Calculated properties

Ga5P3Sb2 [R3m, no. 160], +3% biaxial strain parallel to (11-20) by PET-OMat-S (machine-learned potential) (remark: without LO-TO splitting) => highest zone-center phonon frequency 326 cm⁻¹
Cu8Ru [I4/mmm, no. 139] by r²SCAN => formation energy 0.1 eV per atom
BaRb2Se4Th [P2/m, no. 10] by GGA-PBEsol (remark: without LO-TO splitting) => highest zone-center phonon frequency 165 cm⁻¹
L12 Pd3Ti by MS1 => density of states within about 0.2 eV of the Fermi level 0.384 states/eV per atom, mean Fermi velocity 2.568 10⁵ m/s
B2NP [R3m, no. 160] by HSE06 => formation energy -0.4 eV per atom
AgAlZr [I4mm, no. 107] by HISS => calculated band gap 0.0 eV
BaSrCa2O2S2 [P3m1], on the lattice of BaSrCd2O2S2 by GGA-PBEsol => lowest optical phonon at the zone centre (negative if imaginary) 53.67 cm⁻¹, mean electronic relative permittivity 4.181, long-wavelength refractive index (mean over directions) 2.045, birefringence (extraordinary less ordinary index) -0.007
Sr2Se5S [P1] by GGA-PBEsol => formation energy -1.0 eV per atom
beta-BaO8P2Zr by LDA+U => volume 14 Å³ per atom
PtRh2Ru [I-4m2, no. 119], +0.5% [001] uniaxial strain by HSE06 => calculated band gap 0.0 eV
MgYCu2 [Fm-3m] by PET-MAD-S 1.6 (machine-learned potential) => volume 18 Å³ per atom
S2Se2Sn5Te [R3m, no. 160] by r²SCAN => formation energy -0.4 eV per atom
As3Ga2In4N3 [P3m1, no. 156] by r²SCAN => formation energy -0.1 eV per atom
CuGe3NiO8 [Cm, no. 8], -0.75% biaxial strain parallel to (100) by HSE06 => largest spin moment on one atom 1.739 μB, energy relative to the unstrained cell 1.665 meV/atom, mean in-plane stress, positive in tension -3.475 GPa
AlInScZr [I4/mmm, no. 139] by HSE06 => density of states within about 0.4 eV of the Fermi level 0.561 states/eV per atom, shear modulus (Hill average) 55.09 GPa, Young's modulus (Hill average) 137.3 GPa, highest zone-centre vibration of the computed cell 300.7 cm⁻¹, energy of mixing from Zr2InAl and Sc2InAl in the P4/mmm structure 23.94 meV/atom, Poisson's ratio (Hill average) 0.246
SrHOI [P63mc] by r2SCAN+D3(BJ) => mean electron effective mass 0.36 electron masses